Calculated properties

pyrochlore La2Hf2O7, (110) face by r2SCAN => electron affinity (semilocal DFT) 1.18 eV, semilocal IP 5.96 eV
Y2Ru in I4/mcm, (211) face by r2SCAN (remark: on (211), C next to Y, H to Ru and Y) => CH4 dissociation barrier relative to the adsorbed molecule at the r2SCAN level 0.84 eV, CH4 dissociation barrier starting from the gas-phase molecule at the r2SCAN level 0.686 eV, r2SCAN energy of CH4 fragments coadsorbed on neighboring sites -0.81 eV, TS energy for CH4 bond scission calculated with the r2SCAN meta-GGA 0.69 eV
RhPSe in P213 by r2SCAN => bulk modulus B 159 GPa
CSe2 in I-42d, no spin by r2SCAN => E_f 0.73 eV per atom
Tm4SnSe3 in I4/mmm, neutral Se vacancy, Se-rich by r2SCAN => E_form 4.63 eV
schiavinatoite (NbBO4) by HSE06 => total magnetic moment per atom 0.00 μB per atom
skutterudite Sn3Ir2S3 in R-3 by r2SCAN => E_f -0.56 eV per atom
Sr4CoIr3O12 in P-1, (001) surface by RPBE => ΔE_O (RPBE) 1.613 eV
VSe2I2 in C2/m, (021) surface by r2SCAN+rVV10 => surface energy 0.19 J/m2
Ag7ZnCr8Hf8S32 in Fmm2, (101) face by r2SCAN => surface energy 0.63 J/m2
CaCe2P3 in P-3m1 by r2SCAN (remark: the magnetic order is undecided) => total magnetic moment per atom 0.17 μB per atom
Y4Al4O11 in P1, Mg on Al's site by the study of a defect (r2SCAN, against HSE06's band edges) => defect formation energy at mid-gap under the most favorable growth conditions -0.39 eV
ordered CaZrGe1.75Si0.25O7 in P1 by HSE06 => calculated E_gap 6.08 eV
MgZrO3 in R3c, (11-20) face by band alignment in G0W0 (on r2SCAN's bands) => E_vac − E_VBM (G0W0, lowest-energy surface) 8.75 eV
BaNb2O6 in Pmma by HSE06 => HSE06 minimum same-k energy spacing from the lowest conduction band to the next near the conduction band minimum (up to 5 eV) 0.00 eV
YO(NO3) in Pcca, (010) face by r2SCAN+rVV10 => electron affinity (semilocal DFT) 5.00 eV, semilocal IP 8.35 eV
ordered Mg0.25Hg0.25Zn0.5Se in I-4 by DD-r2SCANH with spin-orbit coupling => calculated E_gap 2.13 eV
Mn2GeO4 in Pnma by r2SCAN => density ρ 4.84 g/cm^3, energy above the lowest-energy combination of other phases 15 meV per atom, atomisation energy per atom 5.00 eV per atom [observed: density 4.79 g/cm³ (α, olivine type, X-ray density)]
Bi5CuS8 in C2 by r2SCAN+rVV10 => total magnetic moment per atom 0.00 μB per atom
BeB2C2 in Pmmn by HSE06 => total magnetic moment per atom 0.00 μB per atom
Mg2NbN3 in Cc by HSE06 => average volume per atom 10.4 Å^3/atom
Sr8CrHf7N16 in C2/m by r2SCANh => total magnetic moment per atom 0.06 μB per atom
Cu2GeSe2S in Cc by HSE06 => average volume per atom 20.7 Å^3/atom
Mn2Al5 in P63/mmc, (10-10) face by r2SCAN => surface energy 1.60 J/m2
NdRhIn2 in Cmcm by r2SCAN+rVV10 => density ρ 8.90 g/cm^3, energy above the lowest-energy combination of other phases -29 meV per atom, DOS(EF) 0.53 per eV per atom
LiCd2GaS4 in I-42m, (001) face by r2SCAN+rVV10 => surface energy 0.78 J/m2
Sr3SiO in Pnma by HSE06 => E_f -1.36 eV per atom
Ga4GeSb2Se in I-42m by r2SCAN => average volume per atom 26.4 Å^3/atom
Ag16Sn7RuTe8S16 in P1 by r2SCAN+rVV10 => shear modulus G 13 GPa, tensile modulus 34 GPa
Ti2Cu3 in P4/nmm by r2SCAN => calculated E_gap 0.00 eV
RbAgO2 in Cmcm by HSE06 => calculated E_gap 2.75 eV
MnAl2Si in P21/c by r2SCAN => bulk modulus B 130 GPa